Crystal	Case	Theory	Remark	Result
amorphous InGaZnO4	O atom (neighbours Ga at 1.82 Å (which has 4 O), Zn at 2.04 Å (5 O), In at 2.10 Å (5 O)), defect-free, quenched sample 5, 1 eV broadening, energy scale calibrated to ZnO's measured peak	LAK with a full core hole on r2SCAN geometries	such values missed their lab check; a learned potential made the glass	oxygen K-edge XAS onset (0.25 Mb cross-section threshold) 531.76 eV; O K-edge XAS centroid (528–548 eV) 538.37 eV; O K-edge NEXAFS peak position (1st of 4) 533.4 eV; O K-edge XAS peak position (peak 2 of 4) 535.4 eV; O K-edge XANES peak position (peak 3 of 4) 538.4 eV; O K-edge XAS peak position (4th of 4 peaks) 546.3 eV
amorphous phase of In-Ga-Zn-O with 10:1:1 cation stoichiometry	O atom (neighbours Ga at 1.87 Å (which has 5 O), In at 2.09 Å (6 O), In at 2.19 Å (5 O)), defect-free, quenched sample 3, 1 eV broadening, energy scale calibrated to ZnO's measured peak	r2SCAN with a full core hole	such values missed their lab check; a learned potential made the glass	oxygen K-edge XAS onset (0.25 Mb cross-section threshold) 531.68 eV; O K-edge XAS centroid (528–548 eV) 538.51 eV; O K-edge NEXAFS peak position (1st of 2) 534.3 eV; O K-edge XAS peak position (peak 2 of 2) 539.2 eV
amorphous In-Ga mixed oxide with a molar In-to-Ga ratio of 1:1	O atom (neighbours Ga at 1.93 Å (which has 4 O), In at 2.08 Å (5 O), In at 2.22 Å (6 O), In at 2.32 Å (6 O); 2.05 Å from the defect) at an O vacancy (charge +2; the missing O was bonded to 4 In; nearest metals In at 2.1 Å, In at 2.2 Å, In at 2.5 Å, In at 2.7 Å and Ga at 3.7 Å), 1 eV broadening, energy scale calibrated to ZnO's measured peak	LAK with a full core hole on r2SCAN geometries	such values missed their lab check; a learned potential made the glass	oxygen K-edge XAS onset (0.25 Mb cross-section threshold) 532.17 eV; O K-edge XAS centroid (528–548 eV) 538.41 eV; O K-edge NEXAFS peak position (1st of 3) 534.2 eV; O K-edge XAS peak position (peak 2 of 3) 537.3 eV; O K-edge XANES peak position (peak 3 of 3) 545.3 eV
amorphous phase of In-Ga-Zn-O with 3:1:2 cation stoichiometry	O atom (neighbours In at 2.08 Å (which has 6 O), In at 2.14 Å (5 O), In at 2.15 Å (5 O), In at 2.63 Å (5 O); 2.65 Å from the defect) at an O vacancy (charge 0; the missing O was bonded to 3 In; nearest metals In at 1.8 Å, In at 1.8 Å, In at 2.1 Å, Ga at 3.6 Å and Zn at 3.7 Å), 1 eV broadening, energy scale calibrated to ZnO's measured peak	LAK with a full core hole on r2SCAN geometries	such values missed their lab check; a learned potential made the glass	oxygen K-edge XAS onset (0.25 Mb cross-section threshold) 531.06 eV; O K-edge XAS centroid (528–548 eV) 538.18 eV; O K-edge NEXAFS peak position (1st of 2) 533.0 eV; O K-edge XAS peak position (peak 2 of 2) 535.8 eV
amorphous In-Zn oxide (In:Zn = 1:3)	O atom (neighbours Zn at 1.97 Å (which has 5 O), Zn at 1.98 Å (4 O), Zn at 2.02 Å (5 O), In at 2.21 Å (6 O)), defect-free, quenched sample 1, 1 eV broadening, energy scale calibrated to ZnO's measured peak	r2SCAN with a full core hole	such values missed their lab check; a learned potential made the glass	oxygen K-edge XAS onset (0.25 Mb cross-section threshold) 531.87 eV; O K-edge XAS centroid (528–548 eV) 538.53 eV; O K-edge NEXAFS peak position (1st of 5) 533.7 eV; O K-edge XAS peak position (peak 2 of 5) 536.0 eV; O K-edge XANES peak position (peak 3 of 5) 537.2 eV; O K-edge XAS peak position (4th of 5 peaks) 540.2 eV
amorphous Ga2O3	O atom (neighbours Ga at 1.85 Å (which has 4 O), Ga at 1.85 Å (4 O), Ga at 2.02 Å (5 O)), defect-free, quenched sample 2, 1 eV broadening, energy scale calibrated to ZnO's measured peak	r2SCAN with a full core hole	such values missed their lab check; a learned potential made the glass	oxygen K-edge XAS onset (0.25 Mb cross-section threshold) 532.74 eV; O K-edge XAS centroid (528–548 eV) 538.88 eV; O K-edge NEXAFS peak position (1st of 2) 534.2 eV; O K-edge XAS peak position (peak 2 of 2) 541.8 eV